Simulation summary

crystal, case, functional, remark, log10 of the uptake rate ratio of Ru(0001) to SiOCH at 150 °C
"bare Ru(0001) versus methylated amorphous SiO2 (a model of SiOCH), with 2.8 Si-CH3 and 1.4 OH per nm²", "initial uptake of tricarbonyl(2,3-dimethylbutadiene)ruthenium after the inhibitor butanal (100 Pa; a full layer wherever it stays), under 10 Pa of precursor", transition-state theory on rev-vdW-DF2//r²SCAN+rVV10 (no better than guessing on published processes), "this method missed its lab check on sticking probabilities; first steps on ideal surfaces, not a film's selectivity; one patch of a glass that a learned potential made; the slab may have a lower form; this approach missed its lab check on selectivity; uptake on Ru(0001) may be too high; uptake on SiOCH may be too low", -3.6